Simulation summary

- ordered SrMg0.5Zn0.5 (space group P4/mmm): PBEsol cell volume per atom 31.4 Å³/atom
- MgGa (space group P-6m2), (11-20) surface, 9.5 Å film: HSE06 (remark: doubtful: it includes the strain energy of another functional's geometry) surface energy 0.70 J m⁻²
- HfMn (space group Fd-3m), Ta substituting for Hf, 1 in 12: PBEsol density of states within about 0.4 eV of the Fermi energy 1.218 states/eV per atom, spin polarization near the Fermi level -0.07 %, total magnetization of the cell 0.132 μ_B
- Ir8Ni (space group I4/mmm): N12 (remark: without LO-TO splitting) highest optical phonon frequency at Γ 195 cm^-1
- Rb2ZrCl2I4(001) (space group C2/m), d_slab = 19.2 Å: sX-LDA electron affinity 3.66 eV
- Ba2Pd3AgIn4 (space group C222), Cd substituting for In (site 2 of 3), 1 in 12: PBEsol density of states within about 0.4 eV of the Fermi energy 0.577 states/eV per atom
- Sn7Si5 (space group Pm), neutral Sn-on-Si antisite (site 4 of 5), 24-atom cell: HSE12s calculated widest gap in the density of states around EF 0.519 eV, calculated energy gap between occupied and unoccupied states 0.519 eV
- TiFe2Al5 (space group I4/mmm): EAM (force field) arithmetic mean of the Voigt and Reuss shear moduli 34.13 GPa, polycrystalline Young's modulus (Hill) 90.27 GPa, elastic constant C11 130.5 GPa, elastic constant C12 76.15 GPa, elastic constant C13 68.54 GPa, elastic constant C33 92.51 GPa
- NaBeAs (space group P63/mmc), Pb_Na center, 1 out of 8: rev-vdW-DF2 (remark: doubtful: it includes the strain energy of another functional's geometry) energy of substitution 1.82 eV
- ordered SiS0.5Se1.5 (space group C2/m): rVV10 hole conductivity effective mass (directional harmonic mean) 1.566 m₀
- CaNb2Ir2 (space group I4/mmm), Ca_Ir^{0} center, 25-atom supercell: r²SCAN+D3(BJ)-ATM+SOC density of states within about 0.4 eV of the Fermi energy 0.641 states/eV per atom
- SnTi2Se6 (space group P-31m): r²SCAN+D3(BJ) B0 37 GPa
- CsLu2Br7 (space group Cmmm): PET-OMat-S (machine-learned potential) cell volume per atom 35.4 Å³/atom
- K2Li2ThS4 (space group C2/m), Ba_K center, 1 out of 8: r2SCAN a-axis lattice constant 14.98 Å, lattice parameter b 4.118 Å, c-axis lattice parameter 7.542 Å, average nearest-neighbor distance at the 10-coordinate dopant site 3.407 Å, relative change in mean atomic volume -0.930 %
- NaP2SbS6 (space group P21), As_P center (site 1 of 2), 1 out of 8: r²SCAN+D3(BJ)-ATM (remark: doubtful: it includes the strain energy of another functional's geometry) energy of substitution 1.02 eV
- ordered W0.6Mo0.4(0001) (space group R-3m), d_slab = 13.6 Å: LDA density of states within about 0.2 eV of the Fermi energy 0.650 states/eV per atom
- Sr4TaTi3O12 (space group Im-3m): HISS density of states within about 0.4 eV of the Fermi energy 0.152 states/eV per atom
- CdHgZn2S4 (space group Pm), Cu_Cd center, 1 out of 4: PET-OMat-S (machine-learned potential) energy of substitution 1.02 eV
- CaCuSb (space group P63/mmc), Sn_Sb center, 1 out of 8: PBEsol density of states within about 0.4 eV of the Fermi energy 0.175 states/eV per atom
- Ru7CuAl6 (space group P4/mmm), Cd_Al center (site 1 of 3), doped with 8.33% cadmium: r2SCAN density of states within about 0.4 eV of the Fermi energy 0.891 states/eV per atom
- Hf5NbIn2 (space group I4/mmm): HSE06 (remark: doubtful: it includes the strain energy of another functional's geometry) E_f -0.10 eV atom⁻¹
- BaAu2SiSe4 (space group I222): r²SCAN-L hole conductivity effective mass (directional harmonic mean) 0.543 m₀
- TiPt2Al (space group P4/mmm), (110) surface, 6.0 Å film: PBEsol (remark: doubtful) density of states within about 0.2 eV of the Fermi energy 0.950 states/eV per atom
- MgZnSSe (space group Cm), Li_Zn center (site 1 of 3), 1 out of 9: vdW-DF2 (remark: doubtful: it includes the strain energy of another functional's geometry) energy of substitution -0.06 eV
- BaPtGa (space group P213), Ba_i^{0} center, 24 atoms per supercell, pure elements as reference: optB88-vdW (remark: doubtful: it includes the strain energy of another functional's geometry) formation energy 2.12 eV
- manganese(II) fluorosulfate (MnS2O6F2) (space group P-3), two-dimensional crystal, N = 3 layers: rVV10 electron affinity 3.76 eV
- MgLaCu2, (10-10) slab, ca. 8 Å thick, outermost copper exchanged for silver: HSE03 calculated band gap Eg 0.00 eV
- Pd8Si2P(110) (space group C2/m), d_slab = 3.9 Å: r2SCAN surface energy 1.54 J m⁻²
- Zn2Ge3O8 (space group C2/m), (100) surface, 14.4 Å film: r2SCAN E_vac − E_VBM 6.61 eV
- strontium nitride fluoride (Sr2NF), (001) slab, ca. 13 Å thick, outermost fluorine exchanged for hydrogen: HSE06 E_vac − E_VBM 3.01 eV
- orthorhombic palladium diselenide (space group Pbca), Hf_Pd center, 1 out of 8: r²SCAN+SOC (remark: doubtful: it includes the strain energy of another functional's geometry) energy of substitution -1.63 eV
- TaRuCo2 (space group I4/mmm), (100) surface, 5.5 Å film: PBEsol density of states within about 0.2 eV of the Fermi energy 1.489 states/eV per atom